Simulation summary

Q: What does MACE-MPA-0 (machine-learned potential) give for trigonal C4HfNbSi2 (space group No. 156) (-2.25% biaxial strain parallel to (0001))?
A: The volume is 12.6 Å³/atom.